Calculated properties

Compound & Space group & System & Theory & Remark & Result \\
\hline
antiparallel bilayer of boron phosphide on MoS2 in AbA Ba stacking & - & registry given bottom first, anions in caps, strained to a shared lattice constant a & rev-vdW-DF2 & not checked against measurements & electrostatic potential difference (vacuum above minus vacuum below) 168.4 mV; rigid-layer shear mode frequency 11.8 cm-1; interlayer breathing frequency ω_LB in the rigid-layer model 55.7 cm-1 \\
α-AlF₃(011̄2) decorated with a single added AlF₃ unit & - & reaction Al(CH3)* + F* + Al(CH3)3(g) → Al(CH3)2* + AlF(CH3)2(g) at the added Al atom (originally bonded to 5 F), 1.92 nm^2 surface supercell & HSE06-D3(BJ)//r2SCAN+rVV10 & not checked against measurements & ΔE_rxn for the ligand-uptake step 0.21 eV \\
gas-phase reaction Sr(OEt)2 → Sr(OH)(OEt) + C2H4 & - & - & PBE0-D3(BJ) & - & magnitude of the imaginary frequency at the transition state 650 cm-1; d(C-H) of the breaking bond in the transition state 1.697 angstrom; d(O-C) of the breaking bond in the transition state 1.524 angstrom; forming O-H bond length in the transition state 1.071 angstrom \\
amorphous Al₂O₃ with 7.2 OH/nm² & - & tricarbonyl(cycloheptatriene)molybdenum adsorbed on a full inhibitor layer of (dimethylamino)trimethylsilane (bound by SiMe3(NMe2) + H* → SiC3H9* + C2H7N; 2.7 per nm²), less one molecule per cell,, simulation cell cross-section 1.11 nm² & ωB97M-V//r2SCAN+rVV10 & not checked against measurements; one patch of a glass that a learned potential made; the slab has a lower form & adsorption energy for molecular (undissociated) adsorption, negative if favourable -1.10 eV \\
CO adsorbed on (112)-oriented, Si-terminated tetragonal MoSi₂ after prior adsorption of 2.4 Cl atoms/nm² & - & cell cross-section 1.65 nm^2 & RPBE//rev-vdW-DF2 & the same calculation in rev-vdW-DF2 missed its lab check on clean surfaces; the clean surface's cell may differ in width & ΔE_ads relative to the clean surface (positive = weaker adsorption) -0.17 eV \\
cubic Mo₃Si & Pm3̄n & F trapped at a vacancy of Si, F neighboring 5 Mo, incl. Si vacancy formation, μ_F from F₂(g), μ_Si from pure Si & r2SCAN meta-GGA & not checked against measurements & energy of solution ΔE_sol (ZPE not included) 2.51 eV; ZPE-corrected solution energy 2.53 eV \\
a free-standing (-111) film of 5 cation layers cut from monoclinic (P21/c) Hf0.5Zr0.5O2 & - & Hf and Zr in alternate planes, with 1 H2O taken up on each face per 44 Å² cell & r2SCAN+rVV10 & not checked against measurements; sensitive to the arrangement of H & mean M–(μ_3-O) bond distance on the face with the higher vacuum energy level 2.13 angstrom; average partial charge (Bader) of O with cation coordination number 3 at the higher-vacuum-level termination -1.33 e; mean M–(μ_4-O) bond distance on the face with the higher vacuum energy level 2.19 angstrom; average partial charge (Bader) of O with cation coordination number 4 at the higher-vacuum-level termination -1.36 e; avg. bond length of OH bound to 1 cation (higher-E_vac face) 2.04 angstrom; avg. Bader charge of 1-fold cation-coordinated OH on the slab face with higher E_vac -0.67 e \\
gaseous Cr(CO)3 & - & name: tricarbonylchromium & B2GP-PLYP-D3(BJ)//ωB97X-D3(BJ) & a ground state's spin is unsure & electronic energy difference (singlet minus quintet) -1.17 eV; E(triplet) − E(quintet) 0.35 eV \\